Simulation summary

Q: What does DFT (r2SCAN) give for tetragonal Nb2TiZr [P4mm]?
A: The average partial charge on zirconium by Bader partitioning is 0.54 e, the average partial charge on titanium by Bader partitioning is 0.46 e and the average partial charge on niobium by Bader partitioning is -0.50 e.

Q: What does DFT (r2SCAN) give for monoclinic SnAu3Ag6 [P21/m]?
A: The average partial charge on silver by Bader partitioning is 0.09 e, the average partial charge on gold by Bader partitioning is -0.26 e and the average partial charge on tin by Bader partitioning is 0.24 e.